Simulation summary

Task: estimate the DFT-r2SCAN result for Ni5SnP (P4/mmm).
Answer: volume-normalized absorption cross section of a small nanosphere in water (400–700 nm) 21 μm²/μm³ and volume-normalized absorption cross section of a small nanosphere in water (700–1350 nm) 4.5 μm²/μm³